[r²SCAN+rVV10] monoclinic RbHC4O4Cl6 [C2/c, No. 15]: average Bader charge of Rb = 0.90 e, average Bader charge of H = 0.66 e, average Bader charge of C = 1.11 e, average Bader charge of O = -1.26 e, average Bader charge of Cl = -0.16 e
[HSE06] triclinic CaIrBO5 [P-1, No. 2]: calculated E_g = 0.78 eV